{"formula": "Ca3La2Pt4", "sg": "P2_1/c, no. 14", "xc": "r²SCAN", "volume [Å3/atom]": 24.6}
{"formula": "Cs6Hg2Cl", "sg": "P21/c", "xc": "r²SCAN", "volume [Å3/atom]": 66.3}
{"formula": "As3Se4", "sg": "R-3m", "xc": "r2SCAN+rVV10", "volume [Å3/atom]": 22.7}
{"formula": "Ba3Bi7Pt2", "sg": "P2/m, no. 10", "xc": "r2SCAN+rVV10", "volume [Å3/atom]": 31.9}
{"formula": "Rb2K2Hg2O", "sg": "C2/m", "xc": "r²SCAN", "volume [Å3/atom]": 35.6}
{"formula": "NiSc3Si3", "sg": "C2/m, no. 12", "xc": "r²SCAN", "volume [Å3/atom]": 16.7}
{"formula": "I3Pr3Pt", "sg": "I4_132, no. 214", "xc": "r2SCAN+rVV10", "volume [Å3/atom]": 34.9}
{"formula": "MgO6VY2", "sg": "C2/m, no. 12", "xc": "r2SCAN+U", "volume [Å3/atom]": 11.2}
{"formula": "C2RhSr", "sg": "P4_1, no. 76", "xc": "r²SCAN", "volume [Å3/atom]": 15.4}
{"formula": "AuIn2Y", "sg": "Cmcm, no. 63", "xc": "r²SCAN", "volume [Å3/atom]": 22.9}
{"formula": "Cr2O8SnTe", "sg": "Cmmm, no. 65", "xc": "r2SCAN+U", "volume [Å3/atom]": 10.9}
{"formula": "FeAmI6", "sg": "C2/m", "xc": "r2SCAN+U+rVV10", "volume [Å3/atom]": 38.9}
{"formula": "BaGePdSn2", "sg": "I4mm, no. 107", "xc": "r²SCAN", "volume [Å3/atom]": 25.3}
{"formula": "AsCuPd", "sg": "I4mm, no. 107", "xc": "r²SCAN", "volume [Å3/atom]": 14.6}
{"formula": "AgCl5CsY", "sg": "C2/c, no. 15", "xc": "r2SCAN+rVV10", "volume [Å3/atom]": 31.1}
{"formula": "Br2Cl2Ir", "sg": "P2/m, no. 10", "xc": "r2SCAN+rVV10", "volume [Å3/atom]": 24.4}